Calculated properties

r2SCAN meta-GGA predicts that a (1 0 0) slab of monoclinic Cu5Ge in C2/m, monoclinic (11.4 Å film) has a theoretical band gap of 0.00 eV.

r2SCAN+rVV10 gives a Co atom occupying an Au lattice site in monoclinic AuLaO3 in P2_1/m, monoclinic (1 in 6) (remark: doubtful: it includes the strain energy of another functional's geometry) a substitution energy of -1.77 eV.